Simulation summary

The recoil ejection of F from the surface of H-terminated Si(110) (initially one H per surface Si) with 7.2 H atoms per nm² replaced by F (kick along the outward normal to the F atom, which has 1 F-Si bond to the surface and lies 0.03 Å below the highest atom, 1.25 nm² cell at 0 K) was studied in r²SCAN, where its fluorine–silicon bond length to the surface before the kick equals 1.61 Å and its Bader charge on the kicked F atom before the kick equals -0.84 e.